Calculations on tetragonal Nb5WMn4 (space group P4/mmm, No. 123) with SevenNet-0 (machine-learned potential) (remark: without LO-TO splitting) yield an ω_max(Γ) of 253 1/cm.
Calculations on monoclinic Hf2NbVN4 (space group Cm, No. 8) with SevenNet-l3i5 (machine-learned potential) (remark: without LO-TO splitting) yield an ω_max(Γ) of 570 1/cm.
Calculations on tetragonal ZrTaIr2 (space group P4/mmm, No. 123) with PET-OMAD-S (machine-learned potential) (remark: without LO-TO splitting) yield an ω_max(Γ) of 196 1/cm.
Calculations on monoclinic ordered TlCl0.6Br0.4 (space group C2/m, No. 12) with PET-OMat-S (machine-learned potential) (remark: without LO-TO splitting) yield an ω_max(Γ) of 138 1/cm.